Relaxed structures from a DFT study of Be on Ga's site at the threading mixed (a+c) dislocation in GaN (P63mc)

They can include metastable forms and reference structures, such as a clean host or a free molecule. Learned potentials proposed many of the starting structures, and made any amorphous part.

The defect in the dipole's cell (BeGa335N336, charge -1), relaxed in r2SCAN:
672
Lattice="19.2073 -19.3712 2.4399 18.9034 19.3712 -3.2153 0 0 10.3674" pbc="T T T"
N 21.717 9.214 -1.769
N 16.975 11.985 -1.839
N 23.345 11.995 -1.786
N 15.509 14.828 -1.774
N 20.183 11.982 -1.743
N 18.741 14.765 -1.637
N 21.93 14.762 -1.624
Ga 28.045 7.449 -1.511
Ga 13.693 10.164 -1.521
Ga 15.302 7.291 -1.365
Ga 26.455 10.163 -1.37
N 20.63 17.534 -1.418
N 17.451 17.562 -1.424
Ga 16.905 10.114 -1.254
Ga 15.357 12.94 -1.28
Ga 24.916 7.425 -1.203
Ga 23.305 10.159 -1.175
Ga 24.944 12.916 -1.179
Ga 26.621 4.716 -1.136
Ga 18.553 7.348 -1.131
Ga 21.761 7.387 -1.083
Ga 20.122 10.131 -1.137
Ga 18.585 12.896 -1.108
Ga 21.782 12.907 -1.078
Ga 17.153 15.686 -0.976
Ga 20.337 4.611 -0.914
Ga 23.511 4.647 -0.945
Ga 20.363 15.669 -0.923
Ga 28.593 2.083 -0.816
Ga 25.457 1.912 -0.713
Ga 19.075 18.444 -0.701
Ga 35.323 0.951 -0.625
Ga 32.201 1.244 -0.628
Ga 19.139 1.822 -0.627
Ga 22.3 1.864 -0.644
Ga 30.313 -0.527 -0.531
Ga 24.22 -0.892 -0.351
Ga 27.362 -0.815 -0.379
N 32.569 4.781 -0.374
N 7.081 4.646 -0.273
Ga 12.848 0.54 -0.124
Ga 34.166 3.773 -0.118
N 10.355 4.58 -0.102
N 8.866 7.404 -0.054
Ga 9.881 0.843 0.036
Ga 6.731 0.914 0.046
N 31.458 -4.439 0.134
Ga 29.564 -3.588 0.127
Ga 3.565 0.919 0.059
N 10.534 10.217 0.118
N 12.123 7.326 0.238
Ga 16.792 -3.799 0.315
Ga 5.445 3.699 0.27
Ga 8.655 3.669 0.339
N 29.557 4.798 0.261
N 13.725 4.407 0.42
N 27.984 7.472 0.429
Ga 7.215 6.477 0.46
N 13.733 10.173 0.454
Ga 11.928 3.58 0.567
N 15.333 7.281 0.608
N 26.41 10.185 0.574
N 12.204 -4.771 0.728
Ga 31.19 4.066 0.712
Ga 10.43 6.421 0.652
N 24.894 7.42 0.743
N 16.925 10.117 0.711
N 15.385 12.958 0.69
Ga 15.401 -6.589 0.833
Ga 31.309 -6.291 0.764
N 26.594 4.693 0.805
N 18.569 7.329 0.832
N 20.121 10.134 0.82
N 23.283 10.168 0.776
N 24.9 12.947 0.769
N 10.646 -7.436 0.885
N 17.127 4.504 0.932
Ga 29.61 6.601 0.88
N 21.762 7.376 0.871
Ga 12.085 9.213 0.891
N 18.583 12.913 0.851
N 21.757 12.928 0.875
N 33.471 -1.687 1.004
N 20.361 4.581 1.046
N 23.52 4.625 1.006
Ga 13.675 6.294 1.034
N 17.145 15.719 0.987
N 20.331 15.702 1.034
Ga 13.848 -9.271 1.072
N 28.641 2.009 1.135
Ga 28.022 9.273 1.06
Ga 13.703 12.047 1.126
N 7.555 -7.386 1.238
Ga 13.847 -4.062 1.187
Ga 33.092 -3.583 1.239
N 25.485 1.88 1.244
Ga 15.282 9.173 1.213
Ga 12.279 -6.584 1.336
N 9.227 -4.665 1.27
N 35.349 1.011 1.337
N 32.23 1.334 1.312
N 19.163 1.78 1.332
N 22.326 1.835 1.313
Ga 26.505 6.533 1.308
Ga 24.883 9.25 1.342
N 19.039 18.488 1.254
N 30.293 -0.533 1.4
N 16.006 1.639 1.353
Ga 28.196 3.835 1.394
Ga 16.954 6.399 1.414
Ga 18.516 9.197 1.418
Ga 16.942 11.978 1.376
Ga 23.345 11.992 1.448
Ga 15.464 14.794 1.445
Ga 10.696 -9.24 1.499
N 6.163 -4.606 1.502
Ga 23.373 6.48 1.517
Ga 21.721 9.225 1.461
Ga 20.164 11.976 1.483
N 11.2 -1.984 1.566
N 21.074 -0.965 1.649
N 24.232 -0.923 1.604
N 27.356 -0.843 1.568
Ga 15.596 3.514 1.587
Ga 20.192 6.449 1.552
Ga 18.71 14.742 1.584
Ga 21.907 14.746 1.605
N 8.057 -1.848 1.689
N 14.76 -1.365 1.704
N 17.898 -1.057 1.719
Ga 18.808 3.652 1.743
Ga 25.136 3.735 1.669
Ga 9.168 -6.504 1.782
N 4.896 -1.831 1.768
Ga 35.119 -0.881 1.753
N 12.83 0.571 1.806
Ga 21.997 3.697 1.761
N 34.144 3.86 1.817
Ga 17.422 17.528 1.798
Ga 20.599 17.511 1.808
Ga 10.832 -3.822 1.852
N 23.021 -3.713 1.923
N 26.22 -3.674 1.931
Ga 32.108 -0.606 1.872
N 19.868 -3.751 2.011
N 3.593 0.942 2.014
N 6.756 0.941 2.001
N 9.895 0.884 1.988
Ga 23.966 0.949 2.024
Ga 27.146 1.033 1.956
Ga 30.342 1.432 1.994
N 23.069 -14.725 2.129
Ga 7.768 -3.707 2.139
N 29.473 -3.549 2.068
Ga 17.666 0.83 2.101
Ga 20.803 0.909 2.068
Ga 33.839 2.003 2.125
N 19.898 -14.726 2.196
N 21.623 -6.49 2.18
N 24.819 -6.463 2.153
N 5.472 3.722 2.228
N 21.631 -11.982 2.272
N 24.83 -11.967 2.256
N 23.271 -9.227 2.258
N 26.492 -9.196 2.32
N 28.069 -6.411 2.298
N 16.769 -3.883 2.252
Ga 4.633 -3.691 2.262
Ga 25.875 -1.794 2.335
Ga 29.03 -1.681 2.277
Ga 14.652 0.579 2.251
N 8.686 3.702 2.302
N 16.782 -14.661 2.387
N 18.476 -11.972 2.434
N 20.095 -9.249 2.358
N 18.475 -6.54 2.369
Ga 19.552 -1.885 2.43
Ga 22.713 -1.841 2.362
Ga 12.876 -1.397 2.407
Ga 9.704 -1.001 2.389
N 7.239 6.495 2.421
Ga 19.601 -18.458 2.533
Ga 16.389 -2.036 2.531
Ga 3.344 -0.925 2.498
Ga 6.519 -0.929 2.458
N 11.957 3.6 2.524
N 31.072 3.775 2.528
N 16.94 -9.258 2.62
Ga 24.664 -4.583 2.635
N 10.467 6.437 2.619
Ga 21.474 -15.687 2.729
N 31.368 -6.308 2.745
Ga 21.489 -4.623 2.676
Ga 27.921 -4.492 2.712
Ga 11.561 1.704 2.719
Ga 2.039 1.843 2.74
Ga 8.383 1.822 2.732
Ga 5.21 1.852 2.718
Ga 18.333 -15.687 2.841
N 15.338 -11.937 2.755
Ga 23.244 -7.369 2.834
N 15.342 -6.561 2.772
N 29.547 6.544 2.818
Ga 20.063 -12.924 2.944
Ga 23.226 -12.906 2.856
Ga 21.701 -10.154 2.937
Ga 24.882 -10.119 2.911
Ga 20.092 -7.411 2.946
Ga 26.455 -7.317 2.889
Ga 18.388 -4.685 2.853
Ga 7.102 4.622 2.949
Ga 32.677 4.686 2.871
N 12.121 9.207 2.863
Ga 28.093 -10.099 3.046
N 13.79 -9.24 3.013
N 13.728 -3.78 3.005
N 13.736 6.303 3.013
N 27.973 9.246 3.001
Ga 18.555 -10.166 3.118
Ga 10.36 4.541 3.11
N 13.718 12.076 3.099
Ga 16.94 -12.892 3.18
N 12.207 -11.895 3.2
Ga 16.971 -7.442 3.234
Ga 29.692 -7.256 3.165
N 33.148 -3.545 3.217
Ga 8.857 7.398 3.164
N 15.313 9.174 3.183
N 12.217 -6.527 3.275
Ga 15.319 -4.723 3.329
N 28.097 3.749 3.331
N 26.449 6.492 3.252
N 24.855 9.235 3.289
Ga 10.501 10.231 3.335
N 16.966 11.991 3.341
Ga 15.417 -10.146 3.449
N 10.64 -9.206 3.441
N 16.98 6.38 3.38
Ga 12.082 7.312 3.448
N 18.532 9.193 3.379
N 21.716 9.215 3.414
N 20.178 11.984 3.44
N 23.343 11.996 3.398
N 15.461 14.844 3.416
Ga 31.464 -4.484 3.459
N 15.538 3.522 3.527
Ga 29.702 4.745 3.504
N 20.182 6.426 3.509
N 23.339 6.45 3.467
N 18.73 14.766 3.545
Ga 13.833 -12.808 3.596
N 25.067 3.686 3.615
N 21.925 14.763 3.559
Ga 13.842 -7.446 3.671
N 9.108 -6.462 3.725
N 35.094 -0.832 3.711
N 18.765 3.621 3.702
N 21.944 3.656 3.715
Ga 13.763 4.427 3.656
Ga 28.045 7.449 3.672
Ga 13.684 10.176 3.663
N 10.737 -3.739 3.787
N 32.081 -0.584 3.812
Ga 15.299 7.296 3.818
Ga 26.455 10.163 3.813
N 20.627 17.534 3.765
N 17.444 17.565 3.757
Ga 12.269 -10.11 3.87
N 27.073 0.985 3.914
N 30.283 1.351 3.933
Ga 16.901 10.119 3.929
Ga 15.349 12.949 3.905
Ga 12.352 -4.727 3.973
N 20.745 0.861 4.021
N 23.896 0.898 3.979
Ga 26.62 4.717 4.046
Ga 24.915 7.425 3.98
Ga 20.12 10.133 4.047
Ga 23.304 10.159 4.009
Ga 24.943 12.916 4.004
Ga 10.711 -7.417 4.129
N 7.703 -3.659 4.085
N 17.615 0.789 4.051
N 33.837 2.084 4.074
Ga 17.084 4.557 4.145
Ga 18.551 7.35 4.052
Ga 21.76 7.388 4.101
Ga 18.58 12.897 4.076
Ga 21.78 12.907 4.106
N 4.584 -3.652 4.214
Ga 33.449 -1.76 4.25
N 28.949 -1.741 4.23
N 14.614 0.55 4.184
Ga 23.509 4.648 4.238
Ga 17.139 15.691 4.201
N 22.651 -1.893 4.315
N 25.812 -1.848 4.288
N 12.822 -1.325 4.343
N 9.645 -0.95 4.349
Ga 20.335 4.612 4.27
Ga 20.358 15.67 4.26
N 19.495 -1.94 4.385
N 6.462 -0.883 4.414
Ga 28.586 2.086 4.366
N 19.627 -18.427 4.489
Ga 7.58 -7.386 4.479
Ga 9.256 -4.691 4.513
N 16.384 -2.114 4.481
N 3.296 -0.883 4.453
Ga 22.297 1.865 4.539
Ga 25.451 1.915 4.468
Ga 19.072 18.444 4.483
N 21.429 -4.667 4.627
N 24.617 -4.624 4.592
Ga 35.324 0.958 4.56
Ga 32.193 1.251 4.556
Ga 15.984 1.715 4.575
Ga 19.137 1.823 4.556
N 21.495 -15.664 4.683
Ga 6.155 -4.622 4.737
N 27.871 -4.562 4.664
Ga 30.297 -0.519 4.656
N 11.498 1.786 4.677
N 1.994 1.885 4.694
N 5.167 1.893 4.674
N 8.344 1.869 4.689
N 18.342 -15.652 4.791
N 23.236 -12.891 4.811
N 23.217 -7.389 4.789
N 18.306 -4.743 4.798
Ga 11.148 -2.071 4.799
Ga 24.21 -0.891 4.834
Ga 27.339 -0.802 4.801
N 32.57 4.783 4.809
N 20.058 -12.907 4.894
N 21.685 -10.153 4.888
N 24.886 -10.119 4.87
N 20.043 -7.433 4.894
N 26.451 -7.339 4.853
Ga 8.025 -1.882 4.915
Ga 14.732 -1.283 4.941
Ga 17.879 -0.996 4.941
Ga 21.052 -0.928 4.876
N 7.083 4.649 4.911
N 28.121 -10.098 5.013
Ga 4.865 -1.853 4.996
N 16.913 -12.867 5.122
N 18.52 -10.165 5.063
N 29.739 -7.26 5.145
Ga 12.848 0.541 5.06
Ga 34.165 3.774 5.066
N 10.355 4.582 5.082
N 8.871 7.415 5.132
Ga 18.082 -17.519 5.248
N 16.901 -7.472 5.177
Ga 19.856 -3.712 5.244
Ga 23 -3.68 5.15
Ga 26.195 -3.638 5.162
Ga 9.88 0.844 5.22
Ga 3.565 0.919 5.243
Ga 6.731 0.914 5.23
N 15.199 -4.814 5.266
Ga 29.393 -3.5 5.325
N 10.548 10.25 5.307
Ga 19.95 -14.762 5.43
Ga 23.105 -14.751 5.358
N 15.362 -10.16 5.39
Ga 21.625 -6.462 5.412
Ga 24.804 -6.428 5.38
N 31.316 -4.371 5.367
N 29.557 4.803 5.442
N 12.124 7.332 5.422
N 13.77 -12.84 5.536
Ga 21.662 -11.993 5.505
Ga 24.843 -11.971 5.482
Ga 23.28 -9.214 5.487
Ga 26.482 -9.179 5.542
Ga 28.032 -6.355 5.525
Ga 16.79 -3.8 5.499
Ga 5.446 3.7 5.453
Ga 8.655 3.671 5.523
Ga 16.857 -14.716 5.627
Ga 20.123 -9.241 5.594
N 13.768 -7.48 5.612
Ga 18.497 -6.511 5.61
N 13.724 4.409 5.603
Ga 7.219 6.483 5.644
N 27.984 7.473 5.612
N 13.74 10.175 5.634
Ga 18.528 -11.991 5.673
N 12.207 -10.135 5.809
Ga 11.927 3.582 5.751
Ga 10.432 6.426 5.836
N 15.334 7.281 5.791
N 26.41 10.186 5.757
Ga 16.989 -9.269 5.861
N 12.203 -4.771 5.911
Ga 31.189 4.071 5.895
N 24.893 7.422 5.926
N 16.931 10.113 5.894
N 15.416 12.95 5.87
Ga 15.406 -11.974 5.995
Ga 15.4 -6.589 6.017
Ga 31.297 -6.226 6.035
N 26.591 4.698 5.988
N 18.57 7.327 6.015
N 20.123 10.133 6.003
N 23.284 10.168 5.959
N 18.592 12.912 6.036
N 24.901 12.947 5.953
N 10.646 -7.436 6.069
N 17.126 4.504 6.115
Ga 29.61 6.604 6.064
N 21.761 7.376 6.055
Ga 12.088 9.224 6.072
N 21.761 12.928 6.059
N 33.454 -1.699 6.217
N 20.359 4.581 6.23
N 23.517 4.629 6.189
Ga 13.675 6.296 6.217
Ga 28.023 9.274 6.243
N 17.167 15.722 6.163
N 20.339 15.703 6.216
Ga 13.848 -9.271 6.256
N 28.634 2.023 6.315
Ga 13.721 12.054 6.294
Ga 12.276 -11.935 6.443
N 7.554 -7.385 6.422
Ga 13.847 -4.062 6.371
N 25.473 1.893 6.425
Ga 15.286 9.173 6.395
N 19.042 18.488 6.438
Ga 12.279 -6.584 6.519
N 9.227 -4.665 6.454
Ga 33.037 -3.584 6.519
N 35.346 1.012 6.52
N 32.227 1.343 6.494
N 16.005 1.639 6.537
N 19.161 1.78 6.515
N 22.321 1.837 6.496
Ga 26.504 6.536 6.492
Ga 24.883 9.251 6.526
N 30.269 -0.503 6.581
Ga 28.194 3.845 6.577
Ga 16.955 6.399 6.597
Ga 18.519 9.195 6.601
Ga 21.722 9.225 6.645
Ga 16.955 11.972 6.562
Ga 23.347 11.992 6.631
Ga 15.503 14.787 6.62
Ga 10.696 -9.24 6.683
N 6.162 -4.606 6.685
N 11.199 -1.984 6.75
N 27.317 -0.799 6.742
Ga 20.193 6.449 6.735
Ga 23.372 6.482 6.7
Ga 20.169 11.974 6.667
N 21.067 -0.964 6.833
N 24.217 -0.918 6.787
Ga 15.597 3.514 6.771
Ga 18.721 14.741 6.767
Ga 21.911 14.746 6.789
N 8.056 -1.848 6.872
N 14.758 -1.365 6.888
N 17.895 -1.057 6.902
Ga 35.116 -0.878 6.942
Ga 18.807 3.652 6.927
Ga 21.995 3.698 6.945
Ga 25.131 3.742 6.853
Ga 9.167 -6.504 6.965
Ga 10.832 -3.822 7.035
N 4.894 -1.831 6.951
N 12.829 0.571 6.99
N 34.143 3.861 7.001
Ga 17.426 17.527 6.983
Ga 20.601 17.511 6.992
N 23.001 -3.712 7.106
N 26.165 -3.668 7.115
Ga 32.083 -0.598 7.056
Ga 27.13 1.058 7.141
N 18.038 -17.466 7.203
N 19.86 -3.751 7.195
N 29.257 -3.434 7.164
N 3.592 0.942 7.198
N 6.756 0.941 7.185
N 9.895 0.884 7.172
Ga 23.961 0.953 7.207
Ga 30.338 1.451 7.179
N 23.07 -14.724 7.313
N 24.817 -6.463 7.339
Ga 7.767 -3.708 7.322
Ga 17.665 0.83 7.285
Ga 20.801 0.91 7.251
Ga 33.838 2.005 7.308
N 19.898 -14.726 7.38
N 24.832 -11.964 7.44
N 23.272 -9.228 7.442
N 21.622 -6.491 7.364
N 16.765 -3.883 7.436
Ga 4.631 -3.691 7.446
Ga 14.651 0.579 7.434
N 5.471 3.721 7.411
N 21.631 -11.983 7.456
N 20.095 -9.25 7.542
N 26.496 -9.189 7.504
N 28.075 -6.383 7.491
Ga 22.705 -1.841 7.546
Ga 25.864 -1.788 7.513
Ga 28.983 -1.63 7.469
N 8.686 3.702 7.485
N 16.782 -14.661 7.571
N 18.476 -11.972 7.618
N 18.474 -6.54 7.553
Ga 19.548 -1.885 7.614
Ga 12.876 -1.397 7.591
Ga 9.703 -1.001 7.573
Ga 6.518 -0.929 7.641
N 7.239 6.494 7.604
Ga 19.601 -18.458 7.717
Ga 16.387 -2.036 7.715
Ga 3.342 -0.925 7.681
N 11.958 3.599 7.707
N 31.069 3.775 7.71
N 16.94 -9.258 7.803
Ga 24.641 -4.582 7.821
N 10.467 6.436 7.803
Ga 21.475 -15.686 7.913
N 15.338 -11.937 7.938
Ga 21.479 -4.625 7.861
Ga 27.9 -4.459 7.906
Ga 11.561 1.703 7.903
Ga 2.038 1.843 7.924
Ga 8.383 1.821 7.915
Ga 5.209 1.852 7.902
Ga 18.333 -15.686 8.025
Ga 23.228 -12.905 8.04
Ga 23.244 -7.371 8.017
N 15.342 -6.561 7.956
N 31.44 -6.183 8.024
Ga 18.384 -4.685 8.037
N 29.547 6.544 8.002
N 12.126 9.202 8.046
Ga 20.064 -12.923 8.128
Ga 21.702 -10.154 8.121
Ga 24.886 -10.116 8.095
Ga 20.091 -7.413 8.13
Ga 26.465 -7.308 8.069
Ga 7.101 4.621 8.132
Ga 32.675 4.685 8.055
Ga 28.105 -10.08 8.227
N 13.79 -9.24 8.196
N 13.727 -3.78 8.189
N 13.737 6.3 8.196
N 27.973 9.246 8.184
Ga 18.555 -10.167 8.302
Ga 10.36 4.539 8.293
Ga 8.856 7.394 8.345
N 13.75 12.047 8.272
Ga 16.94 -12.892 8.363
N 12.208 -11.893 8.384
Ga 16.971 -7.442 8.418
Ga 29.748 -7.187 8.351
N 26.449 6.492 8.436
N 15.319 9.165 8.367
N 12.217 -6.527 8.459
Ga 15.317 -4.723 8.513
N 33.127 -3.622 8.471
N 28.098 3.749 8.516
N 24.856 9.234 8.473
Ga 10.501 10.214 8.51
Ga 15.417 -10.146 8.632
N 10.64 -9.205 8.624
N 16.983 6.377 8.563
Ga 12.083 7.308 8.63
N 18.535 9.19 8.563
N 15.539 3.521 8.712
Ga 29.702 4.745 8.69
N 20.184 6.425 8.693
N 23.34 6.45 8.651
Ga 13.833 -12.807 8.78
N 25.068 3.685 8.8
Ga 13.764 4.425 8.84
Ga 13.842 -7.446 8.855
N 9.109 -6.462 8.909
Be 31.87 -4.649 8.91
N 35.095 -0.84 8.893
N 18.767 3.62 8.886
N 21.946 3.656 8.899
N 10.737 -3.739 8.971
N 32.089 -0.585 8.988
Ga 12.269 -10.109 9.054
N 27.08 0.984 9.104
N 30.292 1.353 9.121
Ga 12.352 -4.727 9.157
N 17.617 0.789 9.235
N 20.747 0.86 9.205
N 23.901 0.898 9.164
Ga 10.712 -7.417 9.313
N 7.704 -3.658 9.268
N 33.84 2.084 9.258
Ga 17.086 4.555 9.329
N 4.586 -3.652 9.397
N 28.973 -1.751 9.438
Ga 33.443 -1.79 9.403
N 14.615 0.55 9.367
N 22.658 -1.892 9.501
N 25.827 -1.846 9.473
N 12.822 -1.325 9.527
N 9.646 -0.95 9.533
N 19.498 -1.939 9.569
N 3.298 -0.883 9.636
N 6.463 -0.883 9.597
N 19.626 -18.427 9.673
Ga 7.581 -7.386 9.663
Ga 9.257 -4.69 9.697
N 16.385 -2.114 9.666
N 21.437 -4.665 9.813
N 24.637 -4.619 9.783
Ga 15.985 1.714 9.759
N 21.494 -15.664 9.867
Ga 6.157 -4.622 9.921
N 27.935 -4.548 9.888
N 11.499 1.785 9.861
N 1.994 1.885 9.878
N 5.167 1.892 9.857
N 8.344 1.868 9.872
N 18.342 -15.652 9.975
N 23.236 -12.891 9.995
N 23.22 -7.387 9.973
N 26.455 -7.338 10.034
N 18.309 -4.742 9.982
Ga 11.148 -2.071 9.983
N 20.058 -12.906 10.078
N 21.686 -10.153 10.072
N 24.887 -10.119 10.053
N 20.045 -7.432 10.077
Ga 8.026 -1.882 10.099
Ga 14.733 -1.283 10.126
Ga 17.881 -0.996 10.124
Ga 21.057 -0.928 10.06
N 18.52 -10.165 10.247
N 28.121 -10.102 10.194
Ga 4.867 -1.853 10.179
N 16.913 -12.866 10.305
N 29.742 -7.278 10.32
Ga 23.011 -3.679 10.334
Ga 26.228 -3.633 10.34
Ga 18.081 -17.519 10.433
N 16.902 -7.472 10.361
Ga 19.86 -3.711 10.428
Ga 23.105 -14.751 10.541
N 15.201 -4.814 10.45
Ga 19.95 -14.762 10.614
N 15.362 -10.16 10.574
Ga 21.627 -6.462 10.595
Ga 24.808 -6.427 10.562
N 13.769 -12.84 10.72
Ga 21.662 -11.992 10.688
Ga 24.843 -11.971 10.665
Ga 23.281 -9.213 10.671
Ga 26.483 -9.18 10.724
Ga 28.039 -6.367 10.7
Ga 16.856 -14.715 10.811
Ga 20.123 -9.24 10.778
N 13.768 -7.48 10.796
Ga 18.498 -6.511 10.793
Ga 18.528 -11.991 10.856
N 12.207 -10.135 10.993
Ga 16.989 -9.269 11.045
Ga 15.405 -11.974 11.179
Ga 12.276 -11.935 11.627
N 18.037 -17.468 12.387
